Simulation summary

compound  case  functional  remark  smallest bonded Mg–O distance [angstrom]  maximum Mg–O bond length [angstrom]  r(Mg_surf–Cl_ads) [angstrom]
clean (100) surface of MgO  surface Mg atom (bonded to 5 O, and to Cl of the adsorbate; 0.2 Å above the adsorbate-free surface's top heavy atom) beside reacted HCl (split into Cl (on Mg) and H (on O)), coverage 0.71 per nm²  r²SCAN+rVV10  other products may be lower  2.01  2.35  2.48